Calculated properties

compound & symmetry & system & theory & remark & result \\
\hline
Mo & Im-3m & Y migration by the vacancy mechanism, on Mo's site, paired with a vacancy of Mo & DFT (r2SCAN) & not checked against measurements & E$_{m}$ (3D) 1.71 eV; energy of the highest solute–vacancy exchange transition state above the lowest-energy solute–vacancy pair 0.32 eV; vacancy–solute binding energy, positive for attraction 0.65 eV \\
ligand-transfer intermediate in the gas-phase reaction ReF$_{6}$ + BCl$_{3}$ → ReClF$_{5}$ + BCl$_{2}$F & - & doublet, with both the old and the new bonds & r²SCAN-D4//ωB97X-D3(BJ) & not checked against measurements; strong spin-orbit coupling is left out & 298 K enthalpy referenced to the isolated reactants 45.2 kJ/mol \\
Ge(111):H (1 H per top Ge) & - & etch step (*Ge)GeH2Cl → *GeH + GeHCl(g) (GeHCl leaving), simulation cell of 1.25 nm² & rev-vdW-DF2//r²SCAN+rVV10 & r2SCAN+rVV10 missed its lab check on barriers; the products lie above the transition state; the saddle covers only part of the step & activation energy 1.38 eV; effective barrier (largest energy rise from an earlier to a later state along the pathway, including desorption) 1.58 eV \\
uncovered (0001) face of ruthenium & - & band of the rock of CH3 bonded to C (mixed with the O-C stretch of CH bonded to two C and O; the 2nd highest in wavenumber of 4 such; one mode per cell) at the reacting site after the step AlMe2(OiPr) → AlMe(OiPr)* + Me*, in-plane cell area of 1.0 nm² & r²SCAN+rVV10 & not checked against measurements; the product may have lower forms & out-of-plane IR intensity per cell 9.7 km/mol \\
As vacancy near the pseudomorphic Al$_{0.25}$Ga$_{0.75}$As/GaAs(001) interface & - & 6.4 Å deep in GaAs, measured from interface 1, 4-fold coordinated by Ga & hybrid DFT (HSE06) & one site in one model; a metastable level; the defect moves or rebonds away from this site; not converged with the cell's size; this method missed its lab check & thermodynamic charge-state transition energy (-1/-2) from the valence band top of GaAs 1.19 eV; energy from the -1/-2 defect transition level up to the GaAs CBM 0.06 eV; thermodynamic charge-state transition energy (-1/-2) from the valence band top of Al$_{0.25}$Ga$_{0.75}$As 1.32 eV; energy from the -1/-2 defect transition level up to the Al$_{0.25}$Ga$_{0.75}$As CBM 0.25 eV; thermodynamic charge-state transition energy (-2/-3) from the valence band top of GaAs 0.72 eV; energy from the -2/-3 defect transition level up to the GaAs CBM 0.53 eV \\
uncovered (100) face of copper & - & N atom (in C6H18N3Ti; bonded to 2 C and Ti, and to Cu of the surface) of the adsorbed product of the step Ti(NMe2)4 → Ti(NMe2)3* + NMe2*, surface coverage 0.99 nm⁻² & r²SCAN ΔSCF on r²SCAN+rVV10 geometries & its lab check passed, but had no case like this; the product may have lower forms & N 1s binding energy (referenced to the Fermi level, calibrated to one measured line) 398.51 eV \\
gaseous OsO3F2 & - & name: difluorotrioxoosmium & binary-encounter-Bethe (BEB) theory on G0W0 levels//ωB97X-D3(BJ) & not checked against measurements & total EI cross section (200 eV) 9.69 Å²; total EI cross section (500 eV) 6.32 Å²; total EI cross section (1000 eV) 4.00 Å² \\
amorphous In-Ga-Zn oxide (In:Ga:Zn = 2:1:3) & - & O atom (bonded to 2 In and 1 Ga; 2.82 Å from the defect) at an O vacancy holding two H (charge 0; as two H on metals; the missing O was bonded to 2 In and 2 Zn; nearest metals In at 2.2 Å, In at 2.2 Å, Zn at 2.4 Å, Zn at 3.1 Å and Zn at 3.1 Å) & DFT (r2SCAN) & such values missed their lab check; a learned potential made the glass & ¹⁷O C_Q 3.77 MHz; asymmetry parameter of the nuclear quadrupole interaction 0.40 \\
cubic cadmium telluride & - & palladium-on-cadmium substitution (Pd$_{Cd}$), overall spin moment 2 μB when the defect charge is 0, 1 μB when it is -1 & DD-r²SCAN & the carrier changes its orbital on the way; from an extrapolated curve; such barriers missed their lab check, and real ones can be far lower & classical electron-capture energy barrier from the crossing of the configuration-coordinate curves, initial charge 0 0.56 eV; classical activation energy for hole capture at charge -1, from the CC diagram 0.92 eV \\
interstitial O in the SiO$_{2}$/Si(111) interface region & - & 5.6 Å deep in the amorphous SiO$_{2}$ measured from interface #2, number of Si bonds 2 for charge 0 e and 2 for charge -2 e & hybrid DFT (HSE06) & one site in one model; a metastable level; the defect moves or rebonds away from this site; this method missed its lab check; includes rebonding & 1D configuration coordinate offset ΔQ, charge states 0/-1 6.7 amu^½ Å \\
hexagonal niobium disilicide (NbSi$_{2}$) & P6$_{2}$22 & vacancy-mediated cobalt diffusion, substituting for Nb, as a complex with a vacant Nb site & RPBE on r²SCAN geometries & not checked against measurements; an upper bound; activation energies built on it missed their lab check & energy barrier for migration parallel to [001] 4.45 eV; upper-bound activation energy for migration in three dimensions 4.59 eV; energy of the highest solute–vacancy exchange transition state above the lowest-energy solute–vacancy pair 3.15 eV \\
near-interfacial oxygen vacancy in the Si$_{4}$O$_{5}$N$_{2}$/Si(001) system & - & 0.3 Å into the amorphous Si4O5N2 from interface 1, total charge 0, reaction: Si-Si + H2S → Si-SH + H-Si & r²SCAN+rVV10 & one path at one site in one model; not checked against measurements & ΔE$_{IS}$ vs. neutral site + H$_{2}$S(g) -0.40 eV; transition-state energy relative to the isolated neutral site and gas-phase H$_{2}$S 1.77 eV; final-state energy relative to the isolated neutral site and gas-phase H$_{2}$S -0.42 eV \\
regular Si atom (as a self-trapping site) near the interface of HfO2/nitrided SiO2 on Si(001) & - & second SiO$_{2}$/HfO$_{2}$ interface (3), 1.1 Å into the amorphous SiO$_{2}$, mixed site with 2 N and 2 O bonds & DFT (r2SCAN) & one site in one model; shallow levels aren't counted & stable charge state throughout the Si band gap 0.00 e \\
As in place of one Al atom 5.7 Å below the Al-terminated NiAl(100) surface & - & - & rev-vdW-DF2 & run without spin, though it may be magnetic & perpendicular height of arsenic measured from the outermost atoms of the clean surface -5.72 angstrom; shift of As from its lattice site 0.01 angstrom; shortest As–Ni distance 2.46 angstrom; shortest As–Al distance 2.88 angstrom; QTAIM charge of As -0.33 e; maximum atomic displacement d$_{max}$ in the host 0.07 angstrom \\
alpha-Al2O3 & R-3c & Mg on Al's site next to Si on Al's site, charge -1, spin 1/2, about C1 symmetry, nucleus: Al with 6 O at 1.83 to 2.01 Å, 3.37 Å from the atom with the most spin & hybrid DFT (HSE06) & this charge is never the stable one; the isotropic part lacks core polarization & aluminum-27 A-tensor principal value closest to zero 19.5 MHz; ²⁷Al principal hyperfine constant A$_{ii}$ (middle in magnitude) 19.7 MHz; largest-magnitude principal component of A(²⁷Al) 23.1 MHz \\
uncovered (111) face of platinum & - & O atom (bonded to Mo, and to Pt of the surface) of intact adsorbed MoO2Cl2, surface coverage 0.94 nm⁻² & PBEsol ΔSCF on r²SCAN+rVV10 geometries & its lab check passed, but had no case like this; partly dissociated, with a bond stretched by over 18% & O 1s binding energy (referenced to the Fermi level, calibrated to one measured line) 530.00 eV \\
reaction of HF and H$_{3}$O⁺ with Ge(GeH$_{3}$)$_{2}$(OH)-GeH$_{3}$ in water breaking the Ge-Ge bond (cluster model of Ge) & - & extra explicit H2O: 3, etchant: 1 mol/L, preassociated, mechanism: associative & LC-ωPBE-D3(BJ)/SMD//B3LYP-D4 & this method missed its lab check; the change with temperature is unreliable; ωB97M-V's barriers for Ge and SiGe are far above those from measured etch rates & common logarithm of the transition-state theory (TST) rate per bond per second with 1 molar pre-associated etchant at 80 °C -13.5 \\
α-gallium(III) nitride & - & iron–indium complex (Fe$_{Ga}$–In$_{Ga}$), charge 0, spin 5/2, about Cs symmetry, nucleus: N with 2 Ga at 1.93 Å, 1 Fe at 1.95 Å and 1 In at 2.10 Å, 1.95 Å from the atom with the most spin & r²SCAN on HSE06 geometries & - & ¹⁴N nuclear quadrupole coupling constant -0.63 MHz; atomic spin population (Voronoi partitioning) 0.198 electrons \\
decomposition of SiH$_{2}$Cl$_{2}$* to SiHCl$_{2}$* + H* over silicon-terminated CoSi$_{2}$(111) with preadsorbed cobalt (5.4 atoms/nm²) & - & in-plane cell area 1.12 nm² & harmonic transition-state theory on r²SCAN+rVV10//rev-vdW-DF2 & the same calculation in rev-vdW-DF2 missed its lab check on clean surfaces' barriers; may include the slab's own magnetism & log10 of the reverse rate constant in s⁻¹ at 300 °C, per site at unit coverages 10.7; log10 of the fraction of gas-phase collisions with the surface that lead to reaction at 300 °C 0.0 \\
monoclinic ZrO$_{2}$($\bar{1}$11), initially bare, with O replaced by 2 Cl at 0.8 per nm² & - & recoil ejection of Cl from the surface, T = 0 K, cell area A = 1.33 nm², E$_{recoil}$ = 6.208 eV, outward and ⊥ surface, Cl bound to 2 substrate Zr atoms, height −0.16 Å relative to the topmost atom, single trajectory & r²SCAN molecular dynamics & - & change in potential energy ΔU at t = 9.18 fs 0.61 eV; change in potential energy ΔU at t = 19.38 fs 1.64 eV; change in potential energy ΔU at t = 28.8 fs 2.41 eV; change in potential energy ΔU at t = 41.38 fs 3.14 eV; change in potential energy ΔU at t = 55.44 fs 3.67 eV; change in potential energy ΔU at t = 68.3 fs 4.02 eV \\
clean Ir(111) single-crystal surface & - & ordered monolayer of the carboxylic acid C7H6O2 (R-COOH → RCOO* + ½ H2, R = phenyl), grafting density 5.24 molecules/nm², 2 per simulation cell & rev-vdW-DF2 & not checked against measurements; a thicker slab probably binds a little more strongly & ΔE$_{rxn}$ per molecule (vs uncoated surface + gas, negative if favourable) -1.07 eV; areal reaction energy ΔE/A (uncoated surface and gas as reference, ΔE < 0 favorable) -5.6 eV/nm² \\
zinc-blende ZnSe & F$\bar{4}$3m & arsenic-on-selenium substitution (As$_{Se}$), charge state -1 & DFT (r2SCAN) & - & mean Bader charge on 4 Zn atoms at 2.4 Å from the defect centre 0.70 e; mean Bader charge on 11 Se atoms at 4.0 Å from the defect centre -0.80 e \\
bare (100)-oriented TiC surface & - & ordered monolayer of the thiol C6H6S (R-SH → RS* + ½ H2, R = phenyl), grafting density 3.57 molecules/nm², 1 per simulation cell & optB88-vdW on rev-vdW-DF2 geometries & not checked against measurements; noisy by about 0.05 eV & bare-substrate work function 4.70 eV \\
substitutional Mn on Ti sites at the (113) twin boundary in C54 TiSi$_{2}$ & - & solute density 1.4 per nm², axis labels chosen so that a < b < c & PBEsol + Landauer transport & the same calculation in r2SCAN missed its lab check on pure metals' clean boundaries; what a magnetic solute adds depends strongly on the functional; the functionals differ on the solute's moment; may not be converged; its magnetic state is unsure & added area-specific resistance vs. the undoped boundary 0.24 fΩ m²; resistance-area product 1.90 fΩ m²; average probability of electron reflection 53.2 %; conductance per area from the Landauer formula 0.2807 ×10¹⁵ S/m² \\
O$_{2}$* → 2 O* on Cp-precovered Rh(211) (1.7 Cp/nm²) & - & in-plane cell area 1.78 nm² & harmonic transition-state theory on rev-vdW-DF2 & this method missed its lab check on clean surfaces' barriers; the search may have missed a lower arrangement of the layer & log10 of the reverse rate constant in s⁻¹ at 300 °C, per site at unit coverages -9.8 \\
N vacancy in the near-interface region of Si$_{3}$N$_{4}$ on polar-face Al$_{0.25}$Ga$_{0.75}$N & - & depth 1.4 Å into Al$_{0.25}$Ga$_{0.75}$N from interface 1 (metal-face Al$_{0.25}$Ga$_{0.75}$N(0001)/Si$_{3}$N$_{4}$ interface), bonded to 4 Ga & hybrid DFT (HSE06) & one site in one model & net spin magnetic moment in charge state -1 0.00 Bohr magnetons; shortest Ga···Ga separation across the vacancy, charge state -1 2.59 angstrom \\
Si(110), with one F on each top Si atom & - & etch step F2(g) → F (on the site's own Si and its neighbour Si) + F (on the site's own Si), with the surface's Si-Si parted (the first reaction of F2 near the Si-Si back bond of (*Si)(*SiF)SiF2; once the site has reacted with 1 F2), 1.25 nm² cell & r²SCAN+rVV10 & so low a frequency is only rough & lower bound for the imaginary wavenumber at the transition state 160 cm^-1 \\
cubic vanadium (V) & Im$\bar{3}$m & vacancy-trapped chlorine, Cl coordinated by 10 V, vacancy formation energy included, Cl referenced to gas-phase Cl$_{2}$ & RPBE on rescaled r²SCAN geometries & not checked against measurements; run without spin, though r2SCAN would give the crystal moments & heat of solution without zero-point correction 1.50 eV; solution energy with zero-point vibrational energy (ZPVE) evaluated at the r2SCAN level 1.52 eV \\
rhombohedral indium gallium zinc oxide (ZnInGaO$_{4}$) & R3m & calcium-on-indium substitution (Ca$_{In}$), modeled as ordered, q = -1 defects at 1E20/cm³, 300 K, single-mode relaxation-time approximation, no phonon scattering by electrons or holes & HSE06 (partly with r²SCAN force constants) + T-matrix and Boltzmann transport & the same calculation in r2SCAN missed its lab check on dopants that give free carriers; the defect's scattering is probably a little low; the real, disordered material conducts heat much less well & cutoff phonon mean free path for 50% accumulation of κ$_{lat}$ 150 nm \\
initially unpassivated niobium (110) surface with bromine adsorbed to an areal density of 3.3 atoms/nm² & - & reaction 1/2 Br2(g) → Br(surface), surface area of 0.92 nm² per cell & rev-vdW-DF2//r²SCAN+rVV10 & r2SCAN+rVV10 missed its lab check & average reaction energy from zero to this coverage -3.22 eV; average ΔE of reaction over the coverage range from 1.1 per nm² to the present coverage -3.23 eV \\
amorphous oxide of Ga and Zn in the atomic ratio 1:1 & - & Ga atom (bonded to 4 O at 1.81 to 1.93 Å), melt-quench model no. 8, without defects & HSE06 on r²SCAN geometries & such values missed their lab check; a learned potential made the glass; the sign means little, as η is near 1 & ⁷¹Ga quadrupole coupling constant (C_Q) 13.3 MHz \\
gaseous MoCl3(NCMe)2 & - & name: bis(acetonitrile)trichloromolybdenum & binary-encounter-Bethe (BEB) theory on G0W0 levels//ωB97X-D3(BJ) & not checked against measurements & total EI cross section (50 eV) 30.8 Å²; total EI cross section (70 eV) 31.8 Å²; total EI cross section (100 eV) 30.5 Å²; total EI cross section (200 eV) 23.7 Å²; total EI cross section (500 eV) 13.7 Å²; total EI cross section (1000 eV) 8.25 Å² \\